Simulation summary

Task: estimate the r²SCAN+rVV10 result for BiS2 (#4).
Answer: electron mass (along b) 0.16 m_e, electron mass (at 4° from a) 0.41 m_e and electron mass (at 4° from the normal to the ab plane) 0.45 m_e

Task: estimate the DFT-r2SCAN result for EuRuGeSi (#11).
Answer: nearest neighbours (Ru–Si) 2.36 Å, nearest neighbours (Ru–Ge) 2.47 Å and nearest neighbours (Eu–Si) 3.04 Å

Task: estimate the r²SCAN+U result for Sr3TiMoO7 (#44).
Answer: mean Bader basin volume (Sr) 16.4 Å³, mean Bader basin volume (Ti) 6.7 Å³, mean Bader basin volume (Mo) 9.9 Å³ and mean Bader basin volume (O) 13.5 Å³

Task: estimate the DFT-r2SCAN result for Ti8CuSb2 (#12).
Answer: electrons per atom (filled shells, Ti 3d) 3.0, band centre from the Fermi level (filled shells, Ti 3d) -1.34 eV, electrons per atom (filled shells, Cu 3d) 9.7, band centre from the Fermi level (filled shells, Cu 3d) -3.40 eV, electrons per atom (filled shells, Sb 5s) 1.5 and band centre from the Fermi level (filled shells, Sb 5s) -10.67 eV